DFT results

MACE-MPA-0 (machine-learned potential) predicts that nickel-site cobalt in tetragonal NbNi₂Si₂ [I4/mmm] (1 of 10 replaced) has a substitution energy of 0.1 eV.
HSE06 gives K2HgGeI6 [R3] a calculated largest gap near EF of 2.690 eV and a calculated energy gap between occupied and unoccupied states of 2.690 eV.
PBEsol+SOC gives tetragonal Cs₂FeH₄ [I4/mmm] a maximum local spin moment of 2.032 μB and a maximum absolute m_orb over all atomic sites of 0.194 μB.
PBEsol predicts that monoclinic Cu₂CdSnS₂Se₂ [C2] has a calculated largest gap near EF of 0.384 eV and a calculated energy gap between occupied and unoccupied states of 0.000 eV.